Simulation summary

Hf2ZnGe2As2 (103) (P-4m2) | r2SCAN | E_surf 1.11 J/m^2
Mn4FeGe3 (10-10) (P-31m) | r2SCAN | E_surf 1.37 J/m^2
Ba2NbO4 (001) (I4/mmm) | r2SCAN | E_surf 0.49 J/m^2
Sr2CdBi2 (Cmc21), (021) surface | r2SCAN+rVV10 (remark: may be polar) | E_surf 0.66 J/m^2
Ir3Ge2Te (100) (P21/c) | LDA | E_surf 0.74 J/m^2
Ca6HfO8 (Fm-3m), (100) surface | r2SCAN | E_surf 0.84 J/m^2
Ni3Be2Si2 (01-12) (R3m), spin polarization neglected | r2SCAN | E_surf 1.82 J/m^2
Cu15Zn8GeS24 (10-12) (P3m1) | r2SCAN | E_surf 0.56 J/m^2
claudetite (As2O3) (P21/c), (010) surface | r2SCAN+rVV10 | E_surf 0.16 J/m^2
InAlF6 (R-3), (11-20) surface | r2SCAN | E_surf 0.94 J/m^2
KPrSnTeSe2 (01-11) (P3m1) | r2SCAN+rVV10 | E_surf 0.49 J/m^2
MgZr2N3 (C2/m), (131) surface | r2SCAN | E_surf 1.35 J/m^2
Cu2AlBSe4 (110) (I-4) | r2SCAN (remark: perhaps lowered by a distortion) | E_surf 0.76 J/m^2
CoAl3 (11-20) (P63/mmc), spin polarization neglected | r2SCAN | E_surf 1.50 J/m^2
CaPd (101) (Cmcm) | PBEsol | E_surf 0.77 J/m^2
KTlBaZn2Si2Te8 (110) (P222) | r2SCAN | E_surf 0.27 J/m^2